When a substitutional nitrogen impurity (N_O) in amorphous In-Ga-Zn-O of composition In:Ga:Zn = 2:2:1 (at an O site originally bonded to Ga at 1.84 Å, Zn at 2.02 Å, In at 2.09 Å, Fermi level at the conduction band minimum, against ½N2 and ½O2) is calculated with HISS (remark: a learned potential made the glass; not checked against measurements, and a related check on crystals missed; a single hole may be bound too weakly; one site in one model), the formation energy (charge 0) is 4.64 eV.

We ran r2SCAN meta-GGA on Cl_O in low-density a-InGaZnO4 (4.75 g/cm³) (at an O site originally bonded to Ga at 1.82 Å, In at 2.06 Å, In at 2.11 Å, Fermi level at the conduction band minimum, against ½Cl2 and ½O2) (remark: a learned potential made the glass; not checked against measurements; one site in one model; a lower form of another sort isn't counted) and found that its formation energy (charge +1) is 1.94 eV.

When a substitutional nitrogen impurity (N_O) in amorphous In-Ga-Zn-O of composition In:Ga:Zn = 1:3:2 (mean over sites, Fermi level at the conduction band minimum, against ½N2 and ½O2) is calculated with HSE06 (relaxed in HSE06) (remark: a learned potential made the glass; not checked against measurements, and a related check on crystals missed), the formation energy (charge +1) is 5.92 eV, the formation energy (charge 0) is 4.73 eV and the formation energy (charge -1) is 3.50 eV.

We ran HSE06 hybrid DFT on self-trapped holes (a peroxide at charge +2) in amorphous In-Ga-Zn oxide (In:Ga:Zn = 3:1:2) (on atoms within a few Å of an O site at the top of the valence band, originally bonded to Zn at 1.86 Å, Zn at 1.92 Å, Zn at 1.96 Å, Fermi level at the conduction band minimum, against the perfect film) (remark: a learned potential made the glass; not checked against measurements, and a related check on crystals missed; a single hole may be bound too weakly; one site in one model) and found that its formation energy (charge +1) is 1.45 eV.